{"compound": "silicon dangling bond with two Si neighbors and one O neighbor, near the interface of a HfO₂/SiO₂ bilayer on Si(001)", "system": "0.5 Å into the Si from interface 4, the lower (001) face of Si against SiO2, total charge 0, reaction: Si-H → bare Si + H in a nearby bond", "method": "r2SCAN + harmonic transition-state theory", "remark": "one path at one site in one model; the bonds that change differ from those named; only H's modes are counted; no tunnelling; the same calculation in HSE06 missed its lab check", "k_H/k_D for the forward reaction at 125 °C": 1.8, "k_H/k_D for the forward reaction at 400 °C": 1.6, "kinetic isotope effect on the reverse rate constant, k_H/k_D, at 125 °C": 1.9, "kinetic isotope effect on the reverse rate constant, k_H/k_D, at 400 °C": 1.6}
{"compound": "alpha-quartz SiO2", "space_group": "P3221", "system": "Zr on Si's site next to a vacancy of O, charge -1, spin 1/2, about C1 symmetry", "method": "DD-PBE0 on HSE06 geometries", "total oxygen spin population [electrons]": 0.21, "total silicon spin population [electrons]": 0.12, "total zirconium spin population [electrons]": 0.66}
{"compound": "formation of Al(N(CH₃)₂)Cl* and N(CH₃)₂* from Al(N(CH₃)₂)2Cl* on the Al₃Ta(110) slab terminated by Al atoms", "method": "rev-vdW-DF2", "Al-N bond length in the transition state (breaking bond) [angstrom]": 2.85, "abs(ν_imag) at the TS, rigid slab [cm^-1]": 179, "net atomic Bader charges summed over the adsorbate in the transition state [e]": -1.20, "zero-point energy correction to the forward activation energy [eV]": -0.04}
{"compound": "splitting of SiCl₂N(CH₃)₂* into N(CH₃)₂* and SiCl₂* on the silicon-terminated (021) face of ZrSi₂ (c the shortest axis, b the longest)", "method": "harmonic transition-state theory on rev-vdW-DF2", "remark": "this method missed its lab check on barriers", "log10 of the rate constant of the forward reaction in s⁻¹ at 200 °C": 6.8, "log10 of the rate constant of the forward reaction in s⁻¹ at 300 °C": 7.8, "log10 of the rate constant of the forward reaction in s⁻¹ at 400 °C": 8.5, "lg(k_rev/s⁻¹) at 300 °C, site-normalised, unit coverages": 3.6}
{"compound": "the reaction Cu(hfac)(vtms)* → Cu(hfac)* + vtms* on Al-terminated θ-CuAl2(001)", "system": "hfac: hexafluoroacetylacetonate, vtms: vinyltrimethylsilane, SiC5H12", "method": "harmonic transition-state theory on r2SCAN+rVV10//rev-vdW-DF2", "remark": "the same calculation in rev-vdW-DF2 missed its lab check on barriers; it probably has a faster way to split; only an estimate, as no saddle converged", "log10 of the rate constant of the forward reaction in s⁻¹ at 200 °C": 2.7, "log10 of the rate constant of the forward reaction in s⁻¹ at 300 °C": 4.7, "log10 of the rate constant of the forward reaction in s⁻¹ at 400 °C": 6.1, "lg(k_rev/s⁻¹) at 300 °C, site-normalised, unit coverages": -5.8, "log10 of the reactive sticking coefficient at 300 °C": 0.0}
{"compound": "hydroxylated monoclinic HfO₂ (1̄11) facet with 2.3 terminal OH and 2.3 μ-OH groups per nm²", "system": "C atom (bonded to 3 C and Ru; one of 3 alike) of intact adsorbed (2,4-dimethylpentadienyl)(ethylcyclopentadienyl)ruthenium, coverage 0.76 per nm²", "method": "HSE06 ΔSCF on r2SCAN+rVV10 geometries", "remark": "not checked against measurements", "core-level C 1s binding-energy shift (relative to C bonded to 3 C and Ru in gaseous Ru(EtCp)(dmpd), 1.43, 1.43, 1.50 and 2.15 Å from its heavy neighbours) [eV]": 0.00}
{"compound": "an adlayer of C2H5 on Al/Ir-terminated IrAl(110)", "system": "1.02 nm² cell", "method": "rev-vdW-DF2", "remark": "not checked against measurements", "E_f per adsorbate at 1.0 nm⁻² (average, referenced to CH₄(g) and H₂(g)) [eV]": 1.03, "E_f per adsorbate at 2.0 nm⁻² (average, referenced to CH₄(g) and H₂(g)) [eV]": 1.00, "E_f per adsorbate at 2.9 nm⁻² (average, referenced to CH₄(g) and H₂(g)) [eV]": 0.99, "E_f per adsorbate at 3.9 nm⁻² (average, referenced to CH₄(g) and H₂(g)) [eV]": 1.00, "E_f per adsorbate at 4.9 nm⁻² (average, referenced to CH₄(g) and H₂(g)) [eV]": 1.01, "E_f per adsorbate at 5.9 nm⁻² (average, referenced to CH₄(g) and H₂(g)) [eV]": 1.04}
{"compound": "single Nb adatom on a free-standing pristine 1H-MoTe₂ monolayer", "system": "at the transition state for passing through", "method": "r2SCAN+rVV10", "remark": "the spin state depends on the k-mesh; the top is a crossing of two electronic states", "Hirshfeld moment on Nb [Bohr magnetons]": 0.76, "total magnetic moment [Bohr magnetons]": 1}
{"compound": "an O vacancy near the interface of Si4O5N2 on Si(001)", "system": "3.4 Å into the amorphous Si4O5N2 from interface 2, at a site bonded to 2 Si", "method": "hybrid DFT (HSE06)", "remark": "one site in one model", "net magnetic moment (spin only) in charge state +2 [Bohr magnetons]": 0.00, "shortest Si···Si separation across the vacancy, charge state +2 [angstrom]": 5.22}
{"compound": "zinc-blende Ge₀.₅Si₀.₅", "space_group": "F4̄3m", "system": "Sb at the Ge position, ordered model, charge +1, no free-carrier scattering", "method": "HSE06 (partly with r2SCAN force constants) + T-matrix and Boltzmann transport", "remark": "the same calculation in r2SCAN missed its lab check on dopants that give free carriers; the real, disordered material conducts heat much less well", "phonon thermal conductivity at 300 K and a defect density of 1 × 10¹⁷ cm⁻³ [W m-1 K-1]": 133, "k_L (300 K, defect conc. 1e18 cm⁻³) [W m-1 K-1]": 131, "phononic thermal conductivity at 300 K with 1 × 10¹⁹ defects per cubic centimetre [W m-1 K-1]": 121, "κ_ph (T = 300 K, N_def = 1 × 10²⁰ cm⁻³) [W m-1 K-1]": 79.4, "κ_L at 300 K with 1 × 10²¹ defects/cm³ [W m-1 K-1]": 33.2}
{"compound": "gaseous dmamp", "system": "name: 1-dimethylamino-2-methyl-2-propoxyl radical", "method": "ωB97X-D3(BJ)", "C-H bond length (min.) [angstrom]": 1.100, "maximum bond length d_max(C–H) [angstrom]": 1.107, "C-N bond length (min.) [angstrom]": 1.419, "maximum bond length d_max(C–N) [angstrom]": 1.449, "shortest C–C bond length [angstrom]": 1.542, "largest bonded C–C distance [angstrom]": 1.625}
{"compound": "V₂AlC", "space_group": "P6₃/mmc", "system": "vacancy-assisted Co migration, on Al's site, paired with a vacancy of Al", "method": "optB86b-vdW on r2SCAN geometries", "remark": "the same calculation in r2SCAN missed its lab check; diffusion in real samples may be far faster", "diffusion activation energy at the equilibrium vacancy concentration, bulk Al reference [eV]": 3.76}
{"compound": "β-Si₃N₄(0001) (6.0 NH₂/nm², 6.0 NH/nm²)", "system": "Cl atom (bonded to In; one of 3 alike) of intact adsorbed InCl3, coverage 0.67 per nm²", "method": "HSE06 ΔSCF on r2SCAN+rVV10 geometries", "remark": "not checked against measurements", "E_B(Cl 2p3/2) − E_B(Cl 2p3/2, Cl bonded to In in InCl₃ gas) [eV]": -3.02}
{"compound": "monoclinic (P21/c) ZrO2 with S on 3.12% of the anion sites", "system": "stress-free, Zr32O62S2 cell", "method": "DFT (LDA)", "direction-averaged clamped-strain static permittivity": 20.8, "smallest principal static relative permittivity, strain-clamped": 17.0, "intermediate principal static dielectric constant at constant strain": 21.5, "largest principal static dielectric constant at fixed strain": 23.8}
{"compound": "amorphous Si₄₆N₃₂C₂₆H₂₈ (SiCN:H, [H] = 21 at.%)", "system": "reaction Si-C + H2O → Si-OH + H-C of one molecule with one Si-C bond, at one 1.91 Å bond picked for a low product, with the attacked Si bonded to 2 N and 2 C, and the leaving C to 1 H and 3 Si at angles of 84°, 114° and 122° to the bond", "method": "r2SCAN+rVV10", "remark": "barely checked against measurements; the glass is a bond-switching model; this glass's gap and easiest reactions may be those of defects; probably about 0.2 eV too low, to judge by coupled cluster on molecules", "transition-state energy relative to the gas-phase molecule and pristine glass [eV]": 0.91, "E_a (from the molecule's lowest state next to the bond) [eV]": 1.60}
{"compound": "reaction of adsorbed Al(CH₃)₃F with adsorbed TiF₃ to give adsorbed Al(CH₃)₂F and adsorbed Ti(CH₃)F₃ on Al-terminated γ-TiAl(110)", "method": "harmonic transition-state theory on optB88-vdW//rev-vdW-DF2", "remark": "the same calculation in rev-vdW-DF2 missed its lab check on barriers", "lg(k_rev/s⁻¹) at 300 °C, site-normalised, unit coverages": 1.8}
{"compound": "Y-doped polar orthorhombic Hf₀.₅Zr₀.₅O₂ (Pca2₁) with Y on 6.25% of cation sites and charge-compensating vacancies on 1.56% of O sites", "system": "(111) film at +3% biaxial strain, one quasi-random Hf15Zr15Y2O63 cell, single domain, axis 1 the long one and 3 along the polarization as counted from fluorite", "method": "DFT (PBEsol)", "remark": "not checked against measurements", "stiffness coefficient C11 [GPa]": 224, "stiffness coefficient C22 [GPa]": 330, "stiffness coefficient C33 [GPa]": 340, "stiffness coefficient C23 [GPa]": 92, "stiffness coefficient C13 [GPa]": 53, "stiffness coefficient C12 [GPa]": 65}
{"compound": "wurtzite Al0.75Sc0.25N with Ca on 4.17% of the cation sites and Hf on 4.17% of the cation sites", "system": "stress-free, one quasi-random Al32Sc12Hf2Ca2N48 cell", "method": "DFT (PBEsol)", "remark": "not checked against measurements", "a [angstrom]": 3.277, "c-axis lattice constant [angstrom]": 5.006}
{"compound": "transition state 2 for aqueous-phase rupture of the Si–N bond by H₂O with H₂SO₄ assistance in a Si(NH₂)₂(OH)-NHSiH₃ cluster representing silicon nitride", "system": "3 further explicit waters, etchant at 1 mol/L, its parts already together, associative path; at this point: H transfer", "method": "B3LYP-D4/C-PCM", "Si–N_LG distance (LG: leaving group) [angstrom]": 1.715, "imaginary-mode frequency ν_i (magnitude) [cm^-1]": 696}
{"compound": "amorphous InGaZnO4 of low density (4.75 g/cm³)", "system": "O atom (bonded to 2 In and 1 Zn; 2.41 Å from the defect) at an O vacancy holding two H (charge +2; as one H on metal and a hydroxyl; the missing O was bonded to 2 In and 1 Ga; nearest metals Ga at 1.7 Å, In at 2.0 Å, In at 2.3 Å, In at 3.6 Å and Zn at 4.6 Å)", "method": "HSE06 on r2SCAN geometries", "remark": "such values missed their lab check; a learned potential made the glass", "¹⁷O quadrupole coupling C_Q (eQV_zz/h) [MHz]": 7.11}
{"compound": "bilayer SnS₂ in the antiparallel AbC CbA configuration", "system": "at +2% biaxial strain, sites lettered from the bottom, anions in capitals", "method": "r2SCAN+rVV10", "remark": "not checked against measurements", "energy referenced to the AbC AcB stacking order [meV per unit cell]": 80.97, "van der Waals gap (distance between facing atomic planes) [angstrom]": 3.811}
{"compound": "gaseous LaF3", "system": "name: lanthanum trifluoride", "method": "ωB97X-D3(BJ)", "harmonic wave number ν̃ of vibration 1 of 6 in order of increasing energy [cm^-1]": 52, "harmonic wave number ν̃ of vibration 2 of 6 in order of increasing energy [cm^-1]": 122, "harmonic wave number ν̃ of vibration 3 of 6 in order of increasing energy [cm^-1]": 124, "harmonic wave number ν̃ of vibration 4 of 6 in order of increasing energy [cm^-1]": 515, "harmonic wave number ν̃ of vibration 5 of 6 in order of increasing energy [cm^-1]": 515, "harmonic wave number ν̃ of vibration 6 of 6 in order of increasing energy [cm^-1]": 527}
{"compound": "amorphous In-Ga-Zn oxide (In:Ga:Zn = 3:1:2)", "system": "In atom (bonded to 5 O; 2.17 Å from the defect) at an O vacancy (charge +2; the missing O was bonded to 2 In and 1 Ga; nearest metals In at 2.2 Å, In at 2.5 Å, Ga at 3.0 Å, Ga at 3.1 Å and In at 3.3 Å)", "method": "DFT (r2SCAN)", "remark": "such values missed their lab check, which had only other elements; a learned potential made the glass; includes a lasting rearrangement of the glass", "¹¹⁵In quadrupole coupling C_Q (eQV_zz/h) [MHz]": -339, "EFG asymmetry parameter η": 0.43}
{"compound": "initially unpassivated, dimerized silicon (100) in the buckled p(2×2) structure, after taking up 1.7 HF per nm² by adsorption", "system": "1.18 nm² cell", "method": "r2SCAN+rVV10", "avg. Bader partial charge, added H on 1 Si [e]": -0.65, "mean bonded H-Si interatomic distance, added H attached to 1 Si [angstrom]": 1.491}